We ran r²SCAN on Cs2PbF6 [P-3m1] and found that its field gradient Vzz (F) is 13.2 ×10²¹ V/m² and its field gradient's asymmetry (F) is 0.05.

When Co2ThPaO8 [I-4m2] is calculated with r2SCAN+U, the volume is 13.9 Å³/atom.

We ran HSE06 on triclinic C<sub>31</sub>H<sub>16</sub>BF<sub>13</sub>N<sub>2</sub> [P1] and found that its calculated band gap is 2.04 eV.

When cubic Ga<sub>16</sub>Pt<sub>7</sub>Zr<sub>6</sub> [Fm-3m] is calculated with r²SCAN, the interband ε2 (0.5 eV) is 34, the interband ε2 (0.75 eV) is 33, the interband ε2 (1 eV) is 37, the interband ε2 (1.25 eV) is 26, the interband ε2 (1.5 eV) is 22 and the interband ε2 (2 eV) is 24.

We ran r2SCAN+U on PaPuO4 [I41/amd] and found that its energy above hull is 0.0 meV/atom and its density is 11.03 g/cm³.

We ran r2SCAN+rVV10 on Cr2IrTe6 [C2/m] and found that its field gradient Vzz (Cr) is 0.69 ×10²¹ V/m², its field gradient's asymmetry (Cr) is 0.38, its quadrupole coupling size (Cr) is 2.49 MHz and its highest NQR line (Cr) is 1.27 MHz.

When orthorhombic Au<sub>2</sub>Cu<sub>6</sub>Rh [Amm2] is calculated with r²SCAN, the calculated band gap is 0.00 eV.

We ran r²SCAN on rhombohedral Rb<sub>2</sub>SnI<sub>6</sub>O<sub>18</sub> [R-3] and found that its gap slope with pressure is -67.3 meV/GPa, its calculated gap slope with log volume is 1.82 eV and its hydrostatic bulk modulus is 27.1 GPa.